[ωB97M-V//r²SCAN+rVV10] XeF2 on fluorinated bixbyite In2O3(111) (3.4 bridging F/nm²), intact molecule, surface coverage 0.56 nm^-2 (remark: not checked against measurements; at best metastable, as a reacted form is lower in r2SCAN+rVV10): adsorption energy E_ads (negative = exothermic) = -0.89 eV
[RPBE-D3//r²SCAN+rVV10] GeH4 on a GaN(0001) slab with NH2 on three out of four top Ga atoms and NH3 on the others, intact molecule, surface coverage 0.95 nm^-2 (remark: not checked against measurements; the slab has an unscreened polarization field): adsorption energy E_ads (negative = exothermic) = -0.21 eV